Within PBEsol, rhombohedral As6BaCa8 (space group R-3) is found to have a stiffness matrix element C13 of 30.32 GPa, a stiffness matrix element C33 of 36.55 GPa, a stiffness matrix element C44 of 31.43 GPa, a Hill-averaged Poisson ratio of 0.284, a longitudinal wave velocity of the polycrystalline aggregate of 4.293 km/s and a polycrystalline transverse sound velocity of 2.358 km/s. rhombohedral GaLaNiPt (space group R3m) was studied in PBEsol, where its stiffness matrix element C13 equals 70.07 GPa, its stiffness matrix element C33 equals 133.0 GPa, its stiffness matrix element C44 equals 22.69 GPa, its ħω_p (directional average) equals 4.876 eV, its ab-plane unscreened plasma frequency equals 5.351 eV and its bare c-axis plasma frequency ω_p,c equals 3.751 eV. Within r²SCAN, hexagonal AuSiY (space group P-6m2) (remark: doubtful: it relaxed to a cell whose proportions differ from the given one's by over 8%) is found to have a stiffness matrix element C13 of 74.26 GPa, a stiffness matrix element C33 of 102.8 GPa, a stiffness matrix element C44 of 53.30 GPa, a ħω_p (directional average) of 4.551 eV, an ab-plane unscreened plasma frequency of 4.583 eV and a bare c-axis plasma frequency ω_p,c of 4.488 eV. tetragonal Br4K2Te (space group I4/mmm) was studied in LDA, where its stiffness matrix element C13 equals 6.19 GPa, its stiffness matrix element C33 equals 23.12 GPa, its stiffness matrix element C44 equals 6.14 GPa, its Hill-averaged Poisson ratio equals 0.280, its longitudinal wave velocity of the polycrystalline aggregate equals 2.667 km/s and its polycrystalline transverse sound velocity equals 1.475 km/s. GaAl2PAs2 (space group I-4m2) was studied in PBEsol, where its stiffness matrix element C13 equals 56.71 GPa, its stiffness matrix element C33 equals 112.9 GPa, its stiffness matrix element C44 equals 54.99 GPa, its Hill-averaged Poisson ratio equals 0.264, its theoretical Vickers hardness (H_v, empirical model) equals 6.455 GPa and its longitudinal wave velocity of the polycrystalline aggregate equals 5.895 km/s. Within PBEsol, rhombohedral GeNTi2 (space group R-3m) is found to have a stiffness matrix element C13 of 121.3 GPa, a stiffness matrix element C33 of 296.6 GPa, a stiffness matrix element C44 of 42.25 GPa, a Hill-averaged Poisson ratio of 0.358, a longitudinal wave velocity of the polycrystalline aggregate of 6.415 km/s and a polycrystalline transverse sound velocity of 3.013 km/s. tetragonal GeLi2N2 (space group I4/mmm) was studied in AM05, where its stiffness matrix element C13 equals 32.72 GPa, its stiffness matrix element C33 equals 130.7 GPa, its stiffness matrix element C44 equals 1.92 GPa and its Hill-averaged Poisson ratio equals 0.383. Within PBEsol, Cd2Zn3S3Se2 (space group R3m) is found to have a stiffness matrix element C13 of 42.83 GPa, a stiffness matrix element C33 of 122.3 GPa, a stiffness matrix element C44 of 19.59 GPa, a Hill-averaged Poisson ratio of 0.337, a longitudinal wave velocity of the polycrystalline aggregate of 4.381 km/s and a polycrystalline transverse sound velocity of 2.173 km/s. In2Al4P3As3 (space group P3m1) was studied in PBEsol, where its stiffness matrix element C13 equals 37.73 GPa, its stiffness matrix element C33 equals 147.4 GPa, its stiffness matrix element C44 equals 29.41 GPa, its Hill-averaged Poisson ratio equals 0.285, its theoretical Vickers hardness (H_v, empirical model) equals 5.484 GPa and its longitudinal wave velocity of the polycrystalline aggregate equals 5.564 km/s. Ga2BP3 (space group P3m1) was studied in PBEsol, where its stiffness matrix element C13 equals 49.18 GPa, its stiffness matrix element C33 equals 240.2 GPa, its stiffness matrix element C44 equals 59.04 GPa, its Hill-averaged Poisson ratio equals 0.235, its theoretical Vickers hardness (H_v, empirical model) equals 9.832 GPa and its longitudinal wave velocity of the polycrystalline aggregate equals 6.916 km/s. Within PBEsol, Mg2Zn3STe4 (space group R3m) is found to have a stiffness matrix element C13 of 29.70 GPa, a stiffness matrix element C33 of 88.22 GPa, a stiffness matrix element C44 of 13.07 GPa, a Hill-averaged Poisson ratio of 0.336, a longitudinal wave velocity of the polycrystalline aggregate of 3.821 km/s and a polycrystalline transverse sound velocity of 1.900 km/s. Within HSE06, rhombohedral P2Rb4Zn (space group R-3m) is found to have a stiffness matrix element C13 of 6.94 GPa, a stiffness matrix element C33 of 38.29 GPa, a stiffness matrix element C44 of 4.38 GPa, a Hill-averaged Poisson ratio of 0.298, a longitudinal wave velocity of the polycrystalline aggregate of 2.981 km/s and a polycrystalline transverse sound velocity of 1.600 km/s.